DFT results

According to r²SCAN + spin-orbit coupling, hole carriers in Cu$_2$ZrSe$_3$ [#12] (remark: The undoped crystal's own electrons and holes change the coefficient by 10 μV/K or more up to 10¹⁸ per cm³ at 600 K and up to 10¹⁹ at 900 K, and the second set's often at heavier doping and lower temperature too. Those values, of which some even have their sign reversed, hang on the gap, and on giving electrons and holes the same relaxation time. r2SCAN usually makes a gap too narrow) has a highest power factor over relaxation time (with a coefficient of at least 100 microvolt per K, 300 K) of 7.7 ×10¹⁰ W/(m K² s).

At the r²SCAN + spin-orbit coupling level, hole carriers in GaAl$_2$(PO$_4$)$_3$ [#5] (remark: The holes are so heavy that they may hop rather than move in bands, which the calculation assumes) shows a highest power factor over relaxation time (300 K) of 9.8 ×10¹⁰ W/(m K² s), a highest power factor over relaxation time (600 K) of 10 ×10¹⁰ W/(m K² s) and a highest power factor over relaxation time (900 K) of 10 ×10¹⁰ W/(m K² s).

According to HSE06 + spin-orbit coupling, CB electrons in SrSn$_4$Te$_5$ [#71] has a highest power factor over relaxation time (with a coefficient of at least 100 microvolt per K, 600 K) of 46 ×10¹⁰ W/(m K² s).

At the HSE06 + spin-orbit coupling level, CB electrons in ordered GeTe$_{0.5}$S$_{0.5}$ [#11] shows a highest power factor over relaxation time (300 K) of 25 ×10¹⁰ W/(m K² s), a highest power factor over relaxation time (600 K) of 79 ×10¹⁰ W/(m K² s) and a highest power factor over relaxation time (900 K) of 140 ×10¹⁰ W/(m K² s).

According to r²SCAN + spin-orbit coupling, electrons in Sn2Sb2Te5 [P-3m1] (remark: The undoped crystal's own electrons and holes change the coefficient by 10 μV/K or more up to 10¹⁸ per cm³ at 300 K, up to 10¹⁹ at 600 K and up to 10²⁰ at 900 K, and the second set's often at heavier doping and lower temperature too. Those values, of which some even have their sign reversed, hang on the gap, and on giving electrons and holes the same relaxation time. r2SCAN usually makes a gap too narrow. HSE06 gives these bands a gap of 0.15 eV) has a highest power factor over relaxation time (300 K) of 18 ×10¹⁰ W/(m K² s).

According to r²SCAN + spin-orbit coupling, holes in CaAg2V4O12 [P4/nbm] (remark: The holes are so heavy that they may hop rather than move in bands, which the calculation assumes) has a highest power factor over relaxation time (300 K) of 5.0 ×10¹⁰ W/(m K² s), a highest power factor over relaxation time (600 K) of 6.2 ×10¹⁰ W/(m K² s) and a highest power factor over relaxation time (900 K) of 5.9 ×10¹⁰ W/(m K² s).

At the HSE06 + spin-orbit coupling level, holes in CdIn4As4S [R3m] shows a highest power factor over relaxation time (900 K) of 20 ×10¹⁰ W/(m K² s).

According to HSE06 + spin-orbit coupling, electrons in Bi3AsTe6 [R3m] has a highest power factor over relaxation time (300 K) of 4.0 ×10¹⁰ W/(m K² s), a highest power factor over relaxation time (600 K) of 9.1 ×10¹⁰ W/(m K² s) and a highest power factor over relaxation time (900 K) of 19 ×10¹⁰ W/(m K² s).

At the r²SCAN + spin-orbit coupling level, hole carriers in Sb$_4$O$_5$Cl$_2$ [#14] shows a highest power factor over relaxation time (with a coefficient of at least 100 microvolt per K, 600 K) of 18 ×10¹⁰ W/(m K² s).

According to r²SCAN + spin-orbit coupling, hole carriers in Bi$_2$Te$_2$O$_5$(TeO$_3$)$_2$ [#14] (remark: The holes are so heavy that they may hop rather than move in bands, which the calculation assumes) has a highest power factor over relaxation time (300 K) of 4.8 ×10¹⁰ W/(m K² s), a highest power factor over relaxation time (600 K) of 6.3 ×10¹⁰ W/(m K² s) and a highest power factor over relaxation time (900 K) of 7.1 ×10¹⁰ W/(m K² s).

At the HSE06 + spin-orbit coupling level, CB electrons in Zr$_2$NiAs$_2$ [#194] shows a highest power factor over relaxation time (300 K) of 4.7 ×10¹⁰ W/(m K² s).

At the HSE06 + spin-orbit coupling level, hole carriers in AlOCl [#59] shows a highest power factor over relaxation time (300 K) of 22 ×10¹⁰ W/(m K² s), a highest power factor over relaxation time (600 K) of 63 ×10¹⁰ W/(m K² s) and a highest power factor over relaxation time (900 K) of 90 ×10¹⁰ W/(m K² s).

According to HSE06 + spin-orbit coupling, CB electrons in ordered BaZr$_{0.5}$Ti$_{0.5}$S$_3$ [#166] has a highest power factor over relaxation time (300 K) of 4.9 ×10¹⁰ W/(m K² s).

According to HSE06 + spin-orbit coupling, hole carriers in monoclinic NiP$_2$ has a highest power factor over relaxation time (with a coefficient of at least 100 microvolt per K, 300 K) of 9.4 ×10¹⁰ W/(m K² s).

At the r²SCAN + spin-orbit coupling level, hole carriers in ordered Ga$_{0.8}$Al$_{0.2}$Sb [#160] (remark: The undoped crystal's own electrons and holes change the coefficient by 10 μV/K or more up to 10¹⁸ per cm³ at 600 K and up to 10¹⁹ at 900 K, and the second set's often at heavier doping and lower temperature too. Those values, of which some even have their sign reversed, hang on the gap, and on giving electrons and holes the same relaxation time. r2SCAN usually makes a gap too narrow. HSE06 gives these bands a gap of 0.76 eV) shows a highest power factor over relaxation time (600 K) of 13 ×10¹⁰ W/(m K² s) and a highest power factor over relaxation time (900 K) of 27 ×10¹⁰ W/(m K² s).

At the HSE06 + spin-orbit coupling level, CB electrons in AgCu$_2$SbSe$_4$ [#121] shows a highest power factor over relaxation time (with a coefficient of at least 100 microvolt per K, 300 K) of 0.86 ×10¹⁰ W/(m K² s) and a highest power factor over relaxation time (with a coefficient of at least 100 microvolt per K, 600 K) of 11 ×10¹⁰ W/(m K² s).

According to HSE06 + spin-orbit coupling, hole carriers in CaAl$_2$O$_4$-II (remark: The holes are so heavy that they may hop rather than move in bands, which the calculation assumes) has a highest power factor over relaxation time (600 K) of 2.9 ×10¹⁰ W/(m K² s) and a highest power factor over relaxation time (900 K) of 3.8 ×10¹⁰ W/(m K² s).

According to r²SCAN + spin-orbit coupling, hole carriers in ordered Cd$_{0.8}$Zn$_{0.2}$Te [#160] (remark: The undoped crystal's own electrons and holes change the coefficient by 10 μV/K or more up to 10¹⁸ per cm³ at 900 K, and the second set's often at heavier doping and lower temperature too. Those values hang on the gap, and on giving electrons and holes the same relaxation time. r2SCAN usually makes a gap too narrow. HSE06 gives these bands a gap of 1.28 eV) has a highest power factor over relaxation time (300 K) of 4.3 ×10¹⁰ W/(m K² s), a highest power factor over relaxation time (600 K) of 13 ×10¹⁰ W/(m K² s) and a highest power factor over relaxation time (900 K) of 25 ×10¹⁰ W/(m K² s).

At the r²SCAN + spin-orbit coupling level, hole carriers in Ca$_2$CuZn$_2$P$_3$ [#194] (remark: The undoped crystal's own electrons and holes change the coefficient by 10 μV/K or more up to 10¹⁹ per cm³ at 600 K and up to 10¹⁹ at 900 K, and the second set's often at heavier doping and lower temperature too. Those values hang on the gap, and on giving electrons and holes the same relaxation time. r2SCAN usually makes a gap too narrow. HSE06 gives these bands a gap of 0.88 eV) shows a highest power factor over relaxation time (300 K) of 8.1 ×10¹⁰ W/(m K² s), a highest power factor over relaxation time (600 K) of 19 ×10¹⁰ W/(m K² s) and a highest power factor over relaxation time (900 K) of 28 ×10¹⁰ W/(m K² s).

At the r²SCAN + spin-orbit coupling level, hole carriers in BaAuTeF [#129] (remark: The undoped crystal's own electrons and holes change the coefficient by 10 μV/K or more up to 10¹⁸ per cm³ at 900 K, and the second set's often at heavier doping and lower temperature too. Those values hang on the gap, and on giving electrons and holes the same relaxation time. r2SCAN usually makes a gap too narrow. HSE06 gives these bands a gap of 1.33 eV) shows a highest power factor over relaxation time (with a coefficient of at least 100 microvolt per K, 300 K) of 6.0 ×10¹⁰ W/(m K² s).

At the r²SCAN + spin-orbit coupling level, CB electrons in ordered Bi$_2$Te$_{0.5}$S$_{2.5}$ [#12] (remark: The undoped crystal's own electrons and holes change the coefficient by 10 μV/K or more up to 10¹⁸ per cm³ at 300 K, up to 10¹⁹ at 600 K and up to 10²⁰ at 900 K, and the second set's often at heavier doping and lower temperature too. Those values hang on the gap, and on giving electrons and holes the same relaxation time. r2SCAN usually makes a gap too narrow. HSE06 gives these bands a gap of 0.33 eV) shows a highest power factor over relaxation time (900 K) of 37 ×10¹⁰ W/(m K² s).

At the r²SCAN + spin-orbit coupling level, CB electrons in CaBi$_2$O$_4$ [#15] shows a highest power factor over relaxation time (600 K) of 14 ×10¹⁰ W/(m K² s) and a highest power factor over relaxation time (900 K) of 15 ×10¹⁰ W/(m K² s).

According to r²SCAN + spin-orbit coupling, CB electrons in La$_3$Si$_3$Cl$_2$ [#12] (remark: The undoped crystal's own electrons and holes change the coefficient by 10 μV/K or more up to 10²¹ per cm³ at 300 K, up to 10²¹ at 600 K and up to 10²¹ at 900 K, and the second set's often at heavier doping and lower temperature too. Those values hang on the overlap, and on giving electrons and holes the same relaxation time. r2SCAN can close a real gap. HSE06 gives these bands no gap) has a highest power factor over relaxation time (600 K) of 1.6 ×10¹⁰ W/(m K² s) and a highest power factor over relaxation time (900 K) of 4.8 ×10¹⁰ W/(m K² s).

According to HSE06 + spin-orbit coupling, hole carriers in KLi$_6$BiO$_6$ [#166] has a highest power factor over relaxation time (300 K) of 38 ×10¹⁰ W/(m K² s), a highest power factor over relaxation time (600 K) of 65 ×10¹⁰ W/(m K² s) and a highest power factor over relaxation time (900 K) of 77 ×10¹⁰ W/(m K² s).